{"compound": "scandium niobate", "space_group": "#115", "method": "rev-vdW-DF2", "remark": "doubtful: it includes the strain energy of another functional's geometry", "heat of formation [eV/atom]": -3.11}
{"compound": "Ni3AuSn2Sb", "space_group": "#8", "system": "+1% isotropic strain within the (001) plane", "method": "DFT (r2SCAN)", "mean atomic volume [Å³/atom]": 17.5}
{"compound": "CaUSi4", "space_group": "#8", "method": "SevenNet-0 (machine-learned potential)", "remark": "not the ground state", "polycrystalline shear modulus in the Voigt-Reuss-Hill approximation [GPa]": 24.55, "polycrystalline Young's modulus (Hill) [GPa]": 66.66, "ω_max(Γ) of the simulation cell [cm⁻¹]": 439.3, "energy relative to the ordered Pmma structure [meV atom⁻¹]": -0.444, "Poisson's ratio (Hill)": 0.357, "polycrystalline longitudinal sound velocity [km s⁻¹]": 4.433}
{"compound": "Hf4Ru5In", "space_group": "P4/mmm", "method": "vdW-DF3-opt1", "mean atomic volume [Å³/atom]": 16.5}
{"compound": "Mn2Ni2PdCu", "space_group": "I4/mmm", "system": "I4/mmm order with 67% unlike pairs", "method": "PBEsol+DMFT", "max. long-lived d moment (PM state) [μB]": 3.760, "largest instantaneous d-shell moment m_inst [μB]": 3.874}
{"compound": "Sr2SnPbO6", "space_group": "#12", "method": "DFT (r2SCAN)", "heat of formation [eV/atom]": -2.22}
{"compound": "Ca3FeRuO8", "space_group": "#160", "system": "fixed Ba3FeRuO8 cell", "method": "PBEsol+DMFT", "theoretical energy gap [eV]": 0.00}
{"compound": "Cr3Ir13", "space_group": "Amm2", "method": "DFT (r2SCAN)", "remark": "doubtful", "net magnetization [μ_B/atom]": 0.34}
{"compound": "C10H4Cl5NO2S", "space_group": "#2", "method": "rVV10", "theoretical energy gap [eV]": 2.00}
{"compound": "Al2GaSe3", "space_group": "#12", "method": "PET-OMAD-S+D3(BJ) (machine-learned potential)", "mean atomic volume [Å³/atom]": 23.1}
{"compound": "C14H8Fe2N6O4S4", "space_group": "#2", "system": "at a pressure of 6 GPa", "method": "DFT (LDA)", "theoretical energy gap [eV]": 0.62}
{"compound": "Pb2CdSnTe4", "space_group": "#160", "system": "-0.5% [0001] uniaxial strain", "method": "DFT (r2SCAN)", "ΔE vs. the undeformed cell [meV atom⁻¹]": 0.118, "uniaxial stress (tension positive) [GPa]": -0.207}